Simulation summary

Ti2CN (I41/amd), Cl trapped at a vacancy of N, Cl next to 6 Ti and 8 C and 4 N; PBEsol on rescaled r2SCAN geometries (remark: not checked against measurements; the lowest interstitial has a host atom off its site, which may take a high barrier to reach; in the undisturbed crystal it would dissolve less, bind to vacancies much more strongly and perhaps move faster; the small cell strains the interstitial, raising its energy); binding energy of interstitial Cl to the vacancy (positive if they attract, without zero-point energy) 5.47 eV; binding energy of interstitial Cl to the vacancy (positive if they attract, with zero-point energy from r2SCAN) 5.47 eV